Simulation summary

[r2SCAN+rVV10] Cd3Zn3S4Te2 in P3m1, V_Te[0] (site 2 of 2), calculated in a cell of 36 atoms: calculated largest gap near EF = 0.875 eV, calculated HOMO-LUMO energy gap ΔEHL = 0.875 eV